We ran r2SCAN+D3(BJ) on InGaSSe (space group R3m) and found that its lattice constant a is 3.799 Å and its lattice constant c is 48.58 Å. We ran DFT (r2SCAN) on Co replacing Ti (Co_Ti) in Ti2CS MAX phase (1 out of 16) and found that its lattice constant a is 3.206 Å, its lattice constant c is 11.22 Å, its mean distance from the doped site to its 3 nearest neighbours is 2.062 Å and its change in volume per atom is -0.063 %.